DFT results

We ran r2SCAN on ScAgAu2Ga2 (P-3m1, No. 164) and found that its volume per atom is 18 Å^3/atom.

When Ra2Fe(HP2O7)(P2O7) (P1, No. 1) is calculated with r2SCAN+U, the first-neighbor distance r(H–O) is 1.04 Å, the first-neighbor distance r(P–O) is 1.50 Å, the first-neighbor distance r(Fe–O) is 1.99 Å and the first-neighbor distance r(Ra–O) is 2.75 Å.